Simulation summary

Crystal & Space group & Method & Zr 4d orbital occupancy per atom & Barycentre of the filled part of the Zr 4d band referenced to the valence band edge E_v [eV] & Ge 4s orbital occupancy per atom & Barycentre of the filled part of the Ge 4s band referenced to the valence band edge E_v [eV] & Ge 4p orbital occupancy per atom & Barycentre of the filled part of the Ge 4p band referenced to the valence band edge E_v [eV] \\
\hline
monoclinic ZrGe2O6 & C2/c & r²SCAN & 1.7 & -2.85 & 0.5 & -7.02 & 0.9 & -3.75 \\